DFT results

GAM predicts that HfAu4Hg (C2/m) has an atomic volume of 19.8 A^3/atom.

r²SCAN gives Hg3S2Se (P6_3mc) a mass density of 7.544 g/cm³ and a length of lattice vector a of 4.256 Å.

r²SCAN predicts that Na4Co7O16 (P2_1) has a mean first-shell distance ⟨R⟩ for the Na site of 2.223 Å.

AM05 predicts that CaB2GeO6 (R-3) has an atomic volume of 10.2 A^3/atom.

HSE06 predicts that UCoGa5 (P4/mmm) (+1.5% biaxial strain parallel to (001)) has a near-Fermi-level density of states (DOS, window half-width ≈ 0.2 eV) of 0.340 states/eV per atom, an energy relative to the unstrained structure of 4.893 meV per atom and an avg. in-plane stress (+ = tension) of 3.061 GPa.

HSEsol predicts that Ir5Ni (Cmmm) has a near-Fermi-level density of states (DOS, window half-width ≈ 0.2 eV) of 0.923 states/eV per atom.

PBEsol predicts that Hf3Ti2O10 (R-3m) has an electron effective mass m* of 1.43 m0.

PET-OMat-S (machine-learned potential) gives FeCoNi3 (Cmcm) (remark: without LO-TO splitting) an ω_max(Γ) of 271 cm-1.

r²SCAN predicts that VMn (Imma) has a heat of formation of -0.05 eV/atom.

r²SCAN predicts that Ag2CuNTe4 (I-42m) has a mass density of 6.444 g/cm³ and a mean distance to the closest neighbouring atom of 2.438 Å.

r2SCAN+rVV10 predicts that Ti4Si3Ge (P2/m) (remark: doubtful: it includes the strain energy of another functional's geometry) has a heat of formation of -0.54 eV/atom.

MACE-MPA-0 (machine-learned potential) gives TiCu2Zn (P4/mmm) a heat of formation of -0.11 eV/atom.

When ZnS (F-43m) is measured, the band gap is 3.6 eV (sphalerite). HSE06 predicts that zinc-blende ZnS (F-43m) has a calculated bandgap energy of 3.30 eV.

PET-MAD-S 1.6 (machine-learned potential) predicts that Sc5Si4 (C2/m) has a G_H of 64.25 GPa, a Young's modulus E in the Hill approximation of 154.4 GPa, a Poisson's ratio (Voigt–Reuss–Hill average) of 0.201, a longitudinal sound velocity v_l (polycrystalline) of 7.209 km/s, a polycrystalline shear wave velocity of 4.408 km/s and a Debye temperature from elastic wave velocities of 544.9 K.

HSE06 predicts that Sc5SiTe4 (I4/m) has a calculated bandgap energy of 0.00 eV.

r2SCAN+D3(BJ) predicts that C12H16CdN2S8 (C2/m) (-0.8% biaxial strain parallel to (010)) has a length of lattice vector a of 16.54 Å, a lattice constant b of 7.950 Å, a c-axis length of 9.267 Å, a mass density of 1.759 g/cm³, a mean distance to the closest neighbouring atom of 1.312 Å and a min. N–1NN distance of 1.332 Å.

r²SCAN predicts that Ta5AgIn4 (P4/mmm) (pressure: 8 GPa) has a length of lattice vector a of 2.878 Å, a c-axis length of 21.82 Å, a mass density of 13.52 g/cm³, a mean distance to the closest neighbouring atom of 2.878 Å, a min. Ag–1NN distance of 2.878 Å and a distance from silver to the furthest atom in its first coordination sphere of 2.886 Å.

MACE-MPA-0 (machine-learned potential) predicts that Hf7ZrC2N2 (Pmm2) (remark: without LO-TO splitting) has an ω_max(Γ) of 519 cm-1.

r²SCAN predicts that ScZr4TiPb4 (P4/m) has a mass density of 9.076 g/cm³, a mean distance to the closest neighbouring atom of 2.928 Å, a length of lattice vector a of 7.648 Å, a c-axis length of 4.024 Å and an average distance from the Pb site to its 9 nearest neighbors of 3.016 Å.

PBEsol gives ZrPtSi3 (P2/m) a lowest zone-centre optic mode frequency (negative when imaginary) of 51.17 cm-1.

r²SCAN gives Mo4GaGeC2 (P-6m2) (-1.5% axial strain in the [0001] direction) a length of lattice vector a of 3.128 Å, a c-axis length of 12.54 Å, a mass density of 8.599 g/cm³, a mean distance to the closest neighbouring atom of 2.268 Å, a min. Ge–1NN distance of 2.670 Å and a distance from germanium to the furthest atom in its first coordination sphere of 2.670 Å.

LDA predicts that Co3Pt5 (P4/mmm) has a net spin moment of 0.91 μB per atom.

PET-OMat-S (machine-learned potential) gives Pd4AgAu2 (C2/m) a B_0 of 143 GPa.

PBEsol+DMFT predicts that TiIrO3 (R3c) has a maximum long-time d-shell magnetic moment in the paramagnetic phase of 0.662 μB, a maximum instantaneous local moment of a d shell of 1.362 μB and a mass enhancement m*/m of 2.109.

HSE06 gives Pt5Mn (P4/mmm) (remark: not the ground state) a calculated bandgap energy of 0.00 eV.

r2SCAN+D3(BJ) predicts that Mg4BC (P-3m1) (P-3m1 order with 0% unlike pairs) (remark: doubtful: it includes the strain energy of another functional's geometry) has a heat of formation of 0.25 eV/atom.

HSE06 gives Li4Ba2SrCaP4 (C2/m) (-1.5% axial strain in the [100] direction) a length of lattice vector a of 17.67 Å, a lattice constant b of 4.433 Å, a c-axis length of 7.662 Å, a mass density of 3.386 g/cm³, a mean distance to the closest neighbouring atom of 2.751 Å and a min. Li–1NN distance of 2.510 Å.

r2SCAN+SOC gives Cu6Si (R-3m) a near-Fermi-level density of states (DOS, window half-width ≈ 0.2 eV) of 0.274 states/eV per atom.

r²SCAN predicts that Nb5CoRu5Pt (Imm2) has an atomic volume of 15.3 A^3/atom.

MACE-MPA-0 (machine-learned potential) gives In2CN2O2 (P6_3/mmc) a heat of formation of -0.77 eV/atom.

r²SCAN predicts that Ca3Cu2Hg2P4 (P-3m1) has a calculated minimum vertical band gap of 0.422 eV.

LDA predicts that TaMoN2 (Pmma) has a near-Fermi-level density of states (DOS, window half-width ≈ 0.2 eV) of 0.459 states/eV per atom.